Calculated properties

| compound | space group | method | result |
|---|---|---|---|
| YZr2N3 | P-3m1 | DFT (r2SCAN) | nearest-neighbour bond length d(Zr–N) 2.30 Å; nearest-neighbour bond length d(Y–N) 2.41 Å |
| Ca2Al2Sn2O9 | Pbcn | DFT (r2SCAN) | conduction-band effective mass 0.41 m₀ |